diamond cubic Si [Fd-3m, No. 227], Se–B defect pair (Se$_{\mathrm{Si}}$–B$_{\mathrm{Si}}$), charge 0, spin 1/2, about Cs symmetry, nucleus: Si with 4 Si at 2.36 Å, 8.07 Å from the atom with the most spin, mean of 2 alike
functional: HSE06
remark: probably depends on the cell's size; the isotropic part lacks core polarization
smallest-magnitude principal value of the ²⁹Si hyperfine tensor: -13.1 MHz
middle principal silicon-29 HFC value by magnitude: -13.1 MHz
largest-magnitude principal value of the ²⁹Si hyperfine tensor: -14.2 MHz

4H-SiC, Ga–Cl defect pair (Ga$_{\mathrm{Si}}$–Cl$_{\mathrm{C}}$), 4H polytype, charge -1, spin 1/2, on the hexagonal site of C and the hexagonal site of Si, about C1 symmetry, nucleus: Si with 3 C at 1.83 to 1.84 Å, 1 Cl at 2.45 Å and 3 Si at 2.63 to 2.64 Å, with the most spin
functional: HSE06
remark: the isotropic part lacks core polarization
smallest-magnitude principal value of the ²⁹Si hyperfine tensor: -63.7 MHz
middle principal silicon-29 HFC value by magnitude: -63.8 MHz
largest-magnitude principal value of the ²⁹Si hyperfine tensor: -194 MHz